DFT results

* Ca2MnRh2 (C2/c): DFT-r2SCAN volume 20.9 Å³/atom
* orthorhombic AlMgCa (Imma, No. 74): DFT-r2SCAN volume 24.3 Å³/atom